DFT results

According to DFT-HSE06, the $\mathrm{H_{i}}$-$\mathrm{P_{Si}}$ complex in beta-N$_4$Si$_3$ (P6$_3$/m, no. 176) (q = +1, S = 1/2, approximately C1 symmetry) (remark: this charge is never the stable one) has a net spin magnetization summed over all H sites of 0.82 electrons, a net spin magnetization summed over all N sites of 0.18 electrons, a net spin magnetization summed over all P sites of 0.00 electrons and a net spin magnetization summed over all Si sites of 0.00 electrons. At the harmonic transition-state theory on optB88-vdW//rev-vdW-DF2 level, CH$_3$O_ad → CH$_3$_ad + O_ad on TiSi$_2$(021) (C49 phase, Si termination, axes b > c > a) (remark: the same calculation in rev-vdW-DF2 missed its lab check on barriers) shows a log10(k$_1$/s⁻¹), forward step, T = 200 °C of -1.5, a log10(k$_1$/s⁻¹), forward step, T = 300 °C of 1.0, a log10(k$_1$/s⁻¹), forward step, T = 400 °C of 2.8 and a 300 °C reverse rate constant per site at unit coverages, log10(k/s⁻¹) of -9.6. According to DFT-HSE06, B_ad on free-standing ML 2H-MoS$_2$ (remark: the same atoms are lower as another defect; such values missed their lab check) has a (1+/0) level relative to the valence band maximum of 1.05 eV, a (1+/0) level's depth below the conduction band minimum of 1.18 eV and an absolute (+1/0) transition level (vacuum level = 0) of -5.33 eV. According to TASK on r2SCAN+rVV10 geometries, MoS$_2$ (2H polytype, P63/mmc) containing 7.7×10²⁰ Nb atoms per cm³ on 4.17% of its Mo lattice sites (layered bulk, neutral dopants in a periodic supercell, undoped r2SCAN+rVV10 lattice parameters, without SOC) (remark: the same calculation in HSE06 missed its lab check; the band edge that is followed isn't the host's outermost in this method) has a calculated change in the gap between the host-like VBM and CBM on doping of -0.056 eV. At the HSE06 on r2SCAN geometries level, an O atom (bonded to 2 Ga and 1 Zn; 3.29 Å from the defect) at an O vacancy holding one H (charge -1; as H on metal; the missing O was bonded to 1 Ga and 3 Zn; nearest metals Ga at 1.5 Å, Zn at 1.7 Å, Zn at 1.8 Å, Zn at 2.0 Å and Ga at 3.3 Å) in amorphous GaZnO_x (Ga/Zn = 1/1) (remark: such values missed their lab check; a learned potential made the glass; metals trap two of the electrons, and in HSE06 such forms are almost never as stable as charge +1) shows an oxygen-17 quadrupolar coupling C_Q of 5.58 MHz. According to r2SCAN on r2SCAN+rVV10 geometries, one CH4 molecule in carbon-bridged OSG (SiCOH) with bridging CH$_2$:O = 1:3 (model Si$_{32}$C$_{16}$O$_{48}$H$_{32}$) (guest in the most stable position of one cell, its centre 2.9 Å from the nearest atom of the empty glass, nearest guest–host pair H–H at 2.57 Å) (remark: not checked against measurements; the glass is a bond-switching model) has a solution energy (relative to the free gas, negative if bound) of -0.11 eV. At the PBEsol on r2SCAN geometries level, a recoiling Si atom in SiGe (F-43m) (bonded to 4 Ge, 144-atom cell at 0 K, kicked along [1 1 0.17], 28° from pointing at a bonded neighbour, on a line that passes 0.5 Å from the Si atom 3.9 Å ahead, one trajectory after a recoil of 22.6 eV) (remark: not checked against measurements) shows an excess energy of the relaxed damaged cell over the undamaged cell of 2.50 eV. According to PBE0-D3(BJ), the gas-phase reaction POCl3 + H2O → POCl2(OH) + HCl (remark: not checked against measurements) has a reaction enthalpy at 298 K of -37.3 kJ mol⁻¹ and an entropy of reaction, ΔS$_{rxn}$ (T = 298 K, P = 1 bar) of 7 J/(mol K). At the HSE06 ΔSCF level, a Si atom (bonded to 1 H at 1.62 Å, 2 O at 1.70 Å and 2 Si at 2.36 to 2.42 Å; bonded to the added H; 0.6 Å into the Si from the interface) at interstitial H (charge -1; 1.4 Å into the Si from the interface) in a stack of Si4O5N2 on Si(001) (remark: atoms' shifts narrowly missed their lab check; one small model of the interface; the frozen core made Si's shifts 12% too large in test molecules) shows a Si 2p CLS vs. the same atom with the defect absent of -1.15 eV. At the rev-vdW-DF2 level, SiClOC(CH$_3$)(CHC(CH$_3$)(O)) surface species on Co/Si-terminated CoSi$_2$(110) shows a net atoms-in-molecules (AIM) charge of the adsorbate of -1.28 e, a work function change upon adsorption at one adsorbate per 1.21 nm² of -0.29 eV and a largest harmonic frequency of the adsorbed species of 3052 1/cm. At the ωB97X-D3(BJ) level, the pre-reactive complex of the abstraction RhCl(PF3)2 + CH3 → Rh(PF3)2 + CH3Cl in the gas phase (spin multiplicity 2) shows a relative entropy at 298 K and 1 bar (vs. separated reactants) of -143.1 J/(mol K), a length of the additional Rh-C bond between the two reactants of 2.08 Å, a Mayer bond order for the additional inter-reactant Rh-C bond of 0.92, a sum of Hirshfeld atomic charges Σq over the fragment from reactant 1 of 0.13 e and a N$_α$ − N$_β$ on the first reactant fragment of 0.97. At the PBEsol ΔSCF on r2SCAN+rVV10 geometries level, an O atom (in OH; bonded to H, and to 3 Co of the surface; one of 2 alike) of reacted H2O2 (split into 2 × OH (on Co)) on pristine Co(0001) (at a coverage of 1.19/nm²) (remark: other products may be lower) shows an O 1s core-level binding energy (CLBE, Fermi-level reference, aligned to one measured peak) of 531.78 eV.